Computed values

When C11H9FN2O3 (P-1) is calculated with r²SCAN+rVV10, the average partial charge on carbon by Bader partitioning is 0.40 e, the average partial charge on hydrogen by Bader partitioning is 0.15 e, the average partial charge on oxygen by Bader partitioning is -1.09 e, the average partial charge on nitrogen by Bader partitioning is -0.91 e and the average partial charge on fluorine by Bader partitioning is -0.70 e. When B82 InNi2 is calculated with r2SCAN meta-GGA, the average partial charge on nickel by Bader partitioning is -0.22 e and the average partial charge on indium by Bader partitioning is 0.45 e.